NbSnS2 [P6_3/mmc, no. 194], r2SCAN lattice parameters and atomic positions / r2SCAN + Boltzmann transport with a constant mean free path (remark: not checked against measurements) / orbital magnetoresistance with the field perpendicular to the current (three-axis average, field × mean free path = 100 T nm): 1.5 % / orbital magnetoresistance with the field perpendicular to the current (three-axis average, field × mean free path = 1000 T nm): 24 % / longitudinal Lorentz-force magnetoresistance Δρ/ρ_0 (three-axis mean, B × mean free path = 100 T nm): 0.53 % / longitudinal Lorentz-force magnetoresistance Δρ/ρ_0 (three-axis mean, B × mean free path = 1000 T nm): 4.1 %